compound, space group, case, method, result, lab value
copper tin telluride Cu₂Sn₂Te₃, P2₁/c, under 1 GPa pressure, r2SCAN, density of states within about 0.4 eV of the Fermi energy 0.261 states/eV per atom, -
sodium indate, R3̄m, -, HSE06, computed VBM–CBM gap 3.58 eV, band gap = 3.9 eV (powder)